Computed values

According to r2SCAN shifted to the HSE06 gap, W4Ca3SrBa8O24 in P-1 has a refractive index at long wavelengths of 2.04, an electronic permittivity of 4.18, a refractive index at 589 nm of 2.10, a birefringence at long wavelengths of 0.010, a birefringence at 589 nm of 0.011 and a Abbe number of 28.

According to r2SCAN+U+rVV10 shifted to the HSE06 gap, MoTl2I4Cl2 in P-1 has a refractive index at long wavelengths of 2.91, an electronic permittivity of 8.47, a refractive index at 589 nm of 2.17, a birefringence at long wavelengths of 1.184, a birefringence at 589 nm of 1.402 and an onset of direct absorption at 1 per μm of 0.65 eV.

At the r2SCAN+U shifted to the HSE06 gap level, MnCoRb2Cl6 in R-3m shows a refractive index at long wavelengths of 1.77, an electronic permittivity of 3.15, a refractive index at 589 nm of 1.81, a Abbe number of 31, an onset of direct absorption at 1 per μm of 4.13 eV and a calculated onset above band gap of 0.05 eV.

At the r2SCAN+U+rVV10 shifted to the HSE06 gap level, HgMnBr5 in P-1 shows a refractive index at long wavelengths of 2.43, an electronic permittivity of 5.90, a refractive index at 589 nm of 2.14, a birefringence at long wavelengths of 0.290, a birefringence at 589 nm of 0.465 and an onset of direct absorption at 1 per μm of 1.35 eV.

According to r2SCAN shifted to the HSE06 gap, K6H5Cl in C2/m has a refractive index at long wavelengths of 1.57, an electronic permittivity of 2.45, a refractive index at 589 nm of 1.60, a birefringence at long wavelengths of 0.001, a birefringence at 589 nm of 0.001 and a Abbe number of 21.

At the r2SCAN+rVV10 shifted to the HSE06 gap level, BTe in R-3m shows a refractive index at long wavelengths of 2.92, an electronic permittivity of 8.52, a refractive index at 589 nm of 3.15, a birefringence at long wavelengths of 0.560, a birefringence at 589 nm of 0.677 and an onset of direct absorption at 1 per μm of 3.44 eV.

At the r2SCAN+rVV10 shifted to the HSE06 gap level, C17H10ClN3O2 in P-1 shows a refractive index at long wavelengths of 1.96, an electronic permittivity of 3.83, a refractive index at 589 nm of 2.08, a birefringence at long wavelengths of 0.755, a birefringence at 589 nm of 0.952 and a Abbe number of 8.1.

According to r2SCAN shifted to the HSE06 gap, Sm2As4O9 in P-1 has a refractive index at long wavelengths of 1.94, an electronic permittivity of 3.77, a refractive index at 589 nm of 1.98, a birefringence at long wavelengths of 0.064, a birefringence at 589 nm of 0.070 and a Abbe number of 31.

According to r2SCAN+rVV10 shifted to the HSE06 gap, PuBeCsS3 in P2_1/m has a refractive index at long wavelengths of 2.11, an electronic permittivity of 4.44, a refractive index at 589 nm of 2.27, a birefringence at long wavelengths of 0.237, a birefringence at 589 nm of 0.433 and an onset of direct absorption at 1 per μm of 2.30 eV.

At the r2SCAN+U+rVV10 shifted to the HSE06 gap level, MoSeCl3 in C2/c shows a refractive index at long wavelengths of 2.28, an electronic permittivity of 5.21, a refractive index at 589 nm of 2.43, a birefringence at long wavelengths of 0.087, a birefringence at 589 nm of 0.091 and an onset of direct absorption at 1 per μm of 2.73 eV.

At the r2SCAN shifted to the HSE06 gap with spin–orbit coupling level, Mg2Tl3Br7 in Cmmm shows a refractive index at long wavelengths of 2.06, an electronic permittivity of 4.25, a refractive index at 589 nm of 2.14, a birefringence at long wavelengths of 0.036, a birefringence at 589 nm of 0.045 and a Abbe number of 18.

At the r2SCAN shifted to the HSE06 gap level, BeLiRbF4 in P6_3 shows a refractive index at long wavelengths of 1.35, an electronic permittivity of 1.83, a refractive index at 589 nm of 1.36, a birefringence at long wavelengths of 0.000, a birefringence at 589 nm of 0.000 and a Abbe number of 120.